Computed values

We ran r2SCAN+rVV10 on a surface O atom (bonded to Si, and to Si of the adsorbate; accepting an H bond from O; 0.4 Å below the adsorbate-free surface's top heavy atom) beside the adsorbed product of the step O-H* + SiPh(OMe)3 → O-SiPh(OMe)2* + MeOH on SiO2 (amorphous, 4.1 surface OH per nm²) (coverage 0.69 per nm²) (remark: one small patch, and a learned potential made the glass; the surface is metastable, as it has a lower form; the product may have lower forms) and found that its d(O–Si) is 1.63 Å, its d(O–Si_ads) is 1.65 Å and its acceptor···H separation in the H bond accepted from O–H is 2.00 Å.